First-principles data

| compound | system | theory | ¹³C hyperfine A-tensor eigenvalue closest to zero [MHz] | principal ¹³C hyperfine coupling constant of intermediate magnitude [MHz] | ¹³C hyperfine tensor eigenvalue with the largest absolute value [MHz] | core-polarization contribution to the ¹³C isotropic hyperfine coupling constant [MHz] |
|---|---|---|---|---|---|---|
| 4H-SiC | B-O pair (B(Si)–O(i)), 4H polytype, charge 0, spin 1/2, on the hexagonal site of Si, about C1 symmetry, nucleus: C with 3 Si at 1.82 to 1.86 Å, with the most spin | HSE | 26.0 | 26.4 | 216 | -73.0 |